{"formula": "ordered Hf0.25Ti0.75O2", "sg": "C222", "case": "neutral Xe in an interstitial position (Xe_i), 36-atom simulation cell, with respect to the elemental phases", "xc": "MACE-MPA-0 (machine-learned potential)", "ΔE_f [eV]": 7.76}
{"formula": "VTlC2", "sg": "R3m", "case": "neutral C monovacancy (v_C) (3-fold site), 28-atom simulation cell, with respect to the elemental phases", "xc": "MACE-MPA-0+D3(BJ) (machine-learned potential)", "remark": "doubtful: it relaxed to a cell whose proportions differ from the given one's by over 8%", "ΔE_f [eV]": 0.77}
{"formula": "HgCd2S3", "sg": "P3m1", "case": "neutral S monovacancy (V_S) (site 6 of 6), 36-atom simulation cell, with respect to the elemental phases", "xc": "GGA-PBEsol", "ΔE_f [eV]": 2.72}
{"formula": "Ga3B4As7", "sg": "Cm", "case": "neutral As monovacancy (V_As) (site 5 of 7), 42-atom simulation cell, with respect to the elemental phases", "xc": "SevenNet-l3i5 (machine-learned potential)", "ΔE_f [eV]": 0.40}
{"formula": "cubic InP", "sg": "F-43m", "case": "neutral P monovacancy (V_P), P-rich case, periodic cell with 32 atoms", "xc": "GGA-PBEsol", "ΔE_f [eV]": 2.68}
{"formula": "Heusler GaPd2Li", "case": "neutral Pd on the Li site (Pd_Li), 32-atom simulation cell, with respect to the elemental phases", "xc": "PET-OMat-S (machine-learned potential)", "ΔE_f [eV]": 0.89}
{"formula": "NbS2Cl2", "sg": "C2/m", "case": "neutral Nb monovacancy (V_Nb), 30-atom simulation cell, with respect to the elemental phases", "xc": "PET-OMat-S+D3(BJ) (machine-learned potential)", "ΔE_f [eV]": 5.04}
{"formula": "GeSi3O8", "sg": "Cmmm", "case": "neutral Li interstitial, 24-atom cell, from the pure elements", "xc": "GGA-PBE", "remark": "doubtful: it includes the strain energy of another functional's geometry", "ΔE_f [eV]": 2.71}
{"formula": "TiZrHf2O8", "sg": "Pm", "case": "neutral O monovacancy (V_O) (next to 2 Hf and 1 Zr), 24-atom simulation cell, with respect to the elemental phases", "xc": "GGA-PBEsol", "ΔE_f [eV]": 6.14}
{"formula": "CuPt-ordered InAlP2", "sg": "R3m", "case": "neutral P-on-Al antisite, 28-atom cell, from the pure elements", "xc": "optB88-vdW", "remark": "doubtful: it includes the strain energy of another functional's geometry", "ΔE_f [eV]": 3.05}
{"formula": "nevskite (BiSe)", "case": "neutral Se monovacancy (V_Se) (site 1 of 3), Bi-rich case, periodic cell with 36 atoms", "xc": "SevenNet-0+D3(BJ) (machine-learned potential)", "ΔE_f [eV]": 0.98}
{"formula": "CoTiZrSi2", "sg": "I-4m2", "case": "neutral Co monovacancy (V_Co), 25-atom simulation cell, with respect to the elemental phases", "xc": "GGA-PBE", "remark": "doubtful: it includes the strain energy of another functional's geometry", "ΔE_f [eV]": 1.65}
{"formula": "Al2Ga3InN6", "sg": "P3m1", "case": "neutral N monovacancy (V_N) (site 4 of 6), 36-atom simulation cell, with respect to the elemental phases", "xc": "WC", "remark": "doubtful: it includes the strain energy of another functional's geometry", "ΔE_f [eV]": 4.39}
{"formula": "MoSeTe", "case": "neutral Te monovacancy (V_Te) (site 2 of 2) in a sheet, 36-atom simulation cell, with respect to the elemental phases", "xc": "r2SCAN meta-GGA", "ΔE_f [eV]": 1.66}
{"formula": "Zn4Li4As3P", "sg": "P-43m", "case": "neutral Li on the Zn site (Li_Zn), 24-atom simulation cell, with respect to the elemental phases", "xc": "GGA-PBEsol", "ΔE_f [eV]": -0.15}
{"formula": "Ti2SrBaO6", "sg": "P4mm", "case": "neutral Ti monovacancy (V_Ti) (6-fold site), 40-atom simulation cell, with respect to the elemental phases", "xc": "GGA-PBE", "ΔE_f [eV]": 14.23}
{"formula": "AlF3", "sg": "Pm-3m", "case": "neutral H in an interstitial position (H_i), Al-rich case, periodic cell with 32 atoms", "xc": "PET-OMat-S (machine-learned potential)", "ΔE_f [eV]": 2.52}
{"formula": "anatase-type ZrO2", "sg": "I41/amd", "case": "neutral O monovacancy (V_O), O-rich case, periodic cell with 30 atoms", "xc": "GGA-PBEsol", "remark": "doubtful: it includes the strain energy of another functional's geometry", "ΔE_f [eV]": 6.55}
{"formula": "AlGaNAs", "sg": "P3m1", "case": "neutral Li in an interstitial position (Li_i), 32-atom simulation cell, with respect to the elemental phases", "xc": "GGA-PBE", "ΔE_f [eV]": -0.01}
{"formula": "Y2TaNbO8", "sg": "C2", "case": "neutral O interstitial, 24-atom cell, from the pure elements", "xc": "GGA-PBE", "ΔE_f [eV]": 1.52}
{"formula": "ScSb3Se4Te2", "sg": "Cm", "case": "neutral interstitial Sc (Sc_i), 30-atom simulation cell, with respect to the elemental phases", "xc": "optB88-vdW", "remark": "doubtful: it includes the strain energy of another functional's geometry", "ΔE_f [eV]": -0.44}
{"formula": "ordered Ag2S0.5Se0.5", "sg": "Amm2", "case": "neutral Ag on the Se site (Ag_Se), 24-atom simulation cell, with respect to the elemental phases", "xc": "rSCAN", "remark": "doubtful: it includes the strain energy of another functional's geometry", "ΔE_f [eV]": 2.39}
{"formula": "Cd2MgZnS3Te", "sg": "Pm", "case": "neutral S vacancy (next to 1 Cd, 2 Mg and 1 Zn), 32-atom cell, from the pure elements", "xc": "PET-OMat-S (machine-learned potential)", "ΔE_f [eV]": 3.34}
{"formula": "GaBSb2", "sg": "P-4m2", "case": "neutral Ga on the B site (Ga_B), 64-atom simulation cell, with respect to the elemental phases", "xc": "SevenNet-0+D3(BJ) (machine-learned potential)", "ΔE_f [eV]": -0.68}
{"formula": "RuBr3", "sg": "P63/mcm", "case": "neutral interstitial Ru (Ru_i), 24-atom supercell at +1.2% equibiaxial strain parallel to (0001), Br-rich growth conditions", "xc": "PET-OMat-S (machine-learned potential)", "remark": "doubtful: it includes the strain energy of another functional's geometry", "ΔE_f [eV]": 3.90}
{"formula": "TaHfSe4", "sg": "P-3m1", "case": "neutral Hf monovacancy (V_Hf), 24-atom simulation cell, with respect to the elemental phases", "xc": "rev-vdW-DF2", "ΔE_f [eV]": 6.25}
{"formula": "Hg3Mg2STe4", "sg": "Cm", "case": "neutral S on the Te site (S_Te) (site 2 of 4), 30-atom simulation cell, with respect to the elemental phases", "xc": "revPBE", "remark": "doubtful: it includes the strain energy of another functional's geometry", "ΔE_f [eV]": -0.16}
{"formula": "ordered Sn0.5Ge0.5O2", "sg": "Pmn21", "case": "neutral Sn monovacancy (V_Sn), 24-atom simulation cell, with respect to the elemental phases", "xc": "MACE-MPA-0+D3(BJ) (machine-learned potential)", "ΔE_f [eV]": 11.31}
{"formula": "L12 PtPd3", "case": "neutral Pt on the Pd site (Pt_Pd), Pd-rich case, periodic cell with 32 atoms", "xc": "PET-OMat-S (machine-learned potential)", "ΔE_f [eV]": 0.09}
{"formula": "Nb3Ta2HfN6", "sg": "Pm", "case": "neutral C in an interstitial position (C_i), 24-atom simulation cell, with respect to the elemental phases", "xc": "SevenNet-0 (machine-learned potential)", "ΔE_f [eV]": 2.31}
{"formula": "W3Nb2", "sg": "I4/mmm", "case": "neutral W monovacancy (V_W) (next to 4 Nb and 4 W), W-rich case, periodic cell with 25 atoms", "xc": "LAK", "remark": "doubtful: it includes the strain energy of another functional's geometry", "ΔE_f [eV]": 3.17}
{"formula": "SnHfS4", "sg": "Imma", "case": "neutral S monovacancy (V_S) (next to 1 Hf and 2 Sn), 24-atom simulation cell, with respect to the elemental phases", "xc": "RPBE", "remark": "doubtful: it includes the strain energy of another functional's geometry", "ΔE_f [eV]": 0.90}